Cd2Si2SbP3 [No. 5] by r2SCAN+rVV10 -> bulk modulus 75 GPa
Ga3MoN20O56 [No. 1] by r2SCAN+rVV10 (remark: the magnetic order is undecided) -> maximum on-site magnetic moment 1.18 μB, J_s 0.01 T, energy of the lowest non-ferromagnetic order relative to the ferromagnetic state 0.0 meV per magnetic atom
Hg2SiO4 [No. 70] by r2SCAN+D4 -> energy per unit area required to peel a layer from the bulk 50.0 meV/Å²
HgLa3 [No. 221] by r2SCAN -> cell volume per atom 32 A^3/atom
PdFe2 [No. 227], point defect Al_i by r2SCAN -> V(host + one Al atom) − V(host) 23.5 Å³, net spin moment change of the simulation cell after inserting one aluminum atom -0.31 μB
TiLu2O5 [No. 63], point defect Ti_i by the study of a defect in HSE06 (with r2SCAN's lattice and size correction) -> deepest defect transition level measured from the nearer of the VBM and CBM (HSE06) 1.70 eV
Ni7Nb6 μ phase (01-12) by r2SCAN -> surface energy γ 2.6 J m-2
Al15FeCu8O32 [No. 12] by r2SCAN+U -> mass per unit volume 4.66 g cm⁻³, signed distance to the hull of all other phases (positive above) 47 meV atom⁻¹
SnNaF5 (100) [No. 15] by r2SCAN -> energy of adsorption of CO using the density functional chosen for this attempt -0.242 eV, CO bond length after adsorption 1.122 Å
OsAg24P7Te32 [No. 1] by r2SCAN+rVV10 -> mass per unit volume 6.36 g cm⁻³, signed distance to the hull of all other phases (positive above) 135 meV atom⁻¹, cohesive energy E_c 2.91 eV/atom, DOS(E_F) 0.00 per eV per atom
GaPd4Ge3 [No. 6] by r2SCAN -> bulk modulus 137 GPa
CsTlO2 [R-3m], atoms: as cut, against: GaAs by G0W0@r2SCAN -> bandgap calculated with G0W0 2.18 eV
zinc-blende CoO [F-43m], (110) surface by the study of adsorption in HSE06 (starting from r2SCAN's structures) -> H adsorption energy (HSE06) 0.26 eV
Ti6N [No. 162], point defect H_i by r2SCAN -> binding energy of a single interstitial H atom 0.78 eV, V(host + one H atom) − V(host) 1.0 Å³, net spin moment change of the simulation cell after inserting one hydrogen atom 0.00 μB
Sn4Cu8Ca3 [No. 186] by r2SCAN -> rigidity modulus 36 GPa, modulus of elasticity in tension 93 GPa
Hf2WSi2 [P4/mbm], (001) surface, slab: large by RPBE -> hydrogen adsorption energy calculated with the RPBE functional -1.02 eV